Computed values

compound; space group; system; method; remark; result
aluminum; No. 225; cleavage through a sheet of Mg on Al sites in the (111) plane, 3.63 Mg per nm² or 1 per 4 primitive cells of the plane, neutral cell, cut between atomic planes 2.30 Å apart; RPBE on rescaled r2SCAN geometries; not checked against measurements; relaxed work of separation W_sep (both surfaces combined) 1.355 J/m2
copper; No. 225; cleavage through a sheet of Al on Cu sites in the (111) plane, 4.52 Al per nm² or 1 per 4 primitive cells of the plane, neutral cell, cut between atomic planes 2.06 Å apart; r2SCAN meta-GGA; not checked against measurements; relaxed work of separation W_sep (both surfaces combined) 2.97 J/m2
magnesium oxide; No. 225; cleavage on the (311) plane, cut between atomic planes 0.63 Å apart, with O outermost on one side and Mg on the other; r2SCAN meta-GGA; "not checked against measurements; may depend on the slab's thickness"; "ideal work of separation to form two surfaces relaxed with (1×1) periodicity 7.18 J/m2; rigid decohesion energy (sum over both surfaces, no relaxation) 8.10 J/m2; unrelaxed work of separation per bond broken 1.47 eV"
titanium carbide; No. 225; cleavage on the (311) plane, cut between atomic planes 0.65 Å apart, with C outermost on one side and Ti on the other; r2SCAN meta-GGA; "not checked against measurements; may depend on the slab's thickness; r2SCAN probably overstates the clean faces' magnetism"; ideal work of separation to form two surfaces relaxed with (1×1) periodicity 6.27 J/m2